Calculated properties

formula, symmetry, theory, electronic density of states near the Fermi level (within about 0.2 eV) [states/eV per atom], shear modulus (VRH average) [GPa], Young's modulus (Voigt–Reuss–Hill average) [GPa], polycrystalline Poisson's ratio ν (Hill average), vL (polycrystal) [km/s], transverse elastic wave velocity in the polycrystal [km/s]
Hf4CN, Cmmm, DFT-PBE, 0.464, 101.8, 258.1, 0.268, 5.005, 2.820